Simulation summary

crystal	symmetry	functional	result
La2AuGaAl6	P4mm	r²SCAN	unscreened Drude plasma energy 2.59 eV; lowest principal unscreened plasma frequency 2.02 eV; energy of the lowest-lying plasmon 13.47 eV; −Re(ε)/Im(ε) at a wavelength of 633 nm 0.15; solar absorptance of an opaque sample 38 %; fraction of daylight transmitted by a 10-nm-thick film 18 %
tetragonal Mg₃NiPd₂	P4/mmm, no. 123	r²SCAN	unscreened Drude plasma energy 6.44 eV; lowest principal unscreened plasma frequency 5.98 eV; energy of the lowest-lying plasmon 12.49 eV; −Re(ε)/Im(ε) at a wavelength of 633 nm 0.89; solar absorptance of an opaque sample 30 %; fraction of daylight transmitted by a 10-nm-thick film 38 %
orthorhombic CrFe₂Zn	Cmm2, no. 35	r²SCAN	unscreened Drude plasma energy 4.14 eV; lowest principal unscreened plasma frequency 2.62 eV; energy of the lowest-lying plasmon 16.08 eV; −Re(ε)/Im(ε) at a wavelength of 633 nm 0.08; solar absorptance of an opaque sample 37 %; fraction of daylight transmitted by a 10-nm-thick film 18 %
hexagonal AlHf₆P₂	P6̄2m, no. 189	r²SCAN	unscreened Drude plasma energy 2.44 eV; lowest principal unscreened plasma frequency 1.82 eV; energy of the lowest-lying plasmon 18.63 eV; −Re(ε)/Im(ε) at a wavelength of 633 nm 0.10; solar absorptance of an opaque sample 44 %; fraction of daylight transmitted by a 10-nm-thick film 19 %
hexagonal AsHfZr	P6̄2m, no. 189	r²SCAN	unscreened Drude plasma energy 2.29 eV; lowest principal unscreened plasma frequency 1.94 eV; energy of the lowest-lying plasmon 18.67 eV; −Re(ε)/Im(ε) at a wavelength of 633 nm 0.17; solar absorptance of an opaque sample 42 %; fraction of daylight transmitted by a 10-nm-thick film 18 %
BaZnAlSi2	I-4m2	r²SCAN	unscreened Drude plasma energy 4.22 eV; lowest principal unscreened plasma frequency 3.38 eV; energy of the lowest-lying plasmon 12.87 eV; solar absorptance of an opaque sample 46 %; fraction of daylight transmitted by a 10-nm-thick film 17 %; width of the hyperbolic frequency range 0.00 eV
orthorhombic Ga₅Rh₄Y₂	Fmmm, no. 69	r²SCAN	unscreened Drude plasma energy 2.85 eV; lowest principal unscreened plasma frequency 2.40 eV; energy of the lowest-lying plasmon 15.20 eV; −Re(ε)/Im(ε) at a wavelength of 633 nm 0.03; solar absorptance of an opaque sample 47 %; fraction of daylight transmitted by a 10-nm-thick film 30 %
Li2Pd3Ge	P-3m1	r²SCAN	unscreened Drude plasma energy 5.31 eV; lowest principal unscreened plasma frequency 5.00 eV; energy of the lowest-lying plasmon 16.64 eV; −Re(ε)/Im(ε) at a wavelength of 633 nm 0.67; solar absorptance of an opaque sample 34 %; fraction of daylight transmitted by a 10-nm-thick film 37 %